Q: What does HSE06 hybrid DFT give for a nearest-neighbor C(N)–Sn(Ga) pair in alpha-gallium nitride?
A: The binding energy (positive if they attract) (Fermi level at mid-gap) is 0.86 eV, the binding energy (positive if they attract) (Fermi level at the conduction band's bottom) is 0.86 eV and the binding energy (positive if they attract) (between neutral defects) is 3.27 eV.

Q: What does r2SCAN meta-GGA give for a nearest-neighbor V(Zn)–V(Zn) pair in zinc-blende ZnTe (remark: v_Zn–v_Zn can rearrange into a lower defect)?
A: The binding energy (positive if they attract) (v_Zn(-1) + v_Zn(-1) → v_Zn–v_Zn(-2)) is 0.07 eV, the binding energy (positive if they attract) (v_Zn(-2) + v_Zn(-1) → v_Zn–v_Zn(-3)) is -0.30 eV and the binding energy (positive if they attract) (v_Zn(-2) + v_Zn(-2) → v_Zn–v_Zn(-4)) is -1.41 eV.

Task: estimate the r2SCAN meta-GGA result for a nearest-neighbor V(W)–H(i) pair in 2H-tungsten diselenide (P63/mmc).
Answer: binding energy (positive if they attract) (v_W(0) + H_i(+1) → v_W–H_i(+1)) 0.49 eV, binding energy (positive if they attract) (v_W(-1) + H_i(+1) → v_W–H_i(0)) 0.96 eV, binding energy (positive if they attract) (v_W(-2) + H_i(+1) → v_W–H_i(-1)) 1.48 eV and binding energy (positive if they attract) (v_W(-2) + H_i(0) → v_W–H_i(-2)) 1.68 eV

Task: estimate the HSE06 hybrid DFT result for a nearest-neighbor Ta(Sn)–Zn(Sn) pair in rutile tin dioxide (P42/mnm) (remark: the host may rearrange around Zn_Sn(+2)).
Answer: binding energy (positive if they attract) (Fermi level at the valence band's top) -0.01 eV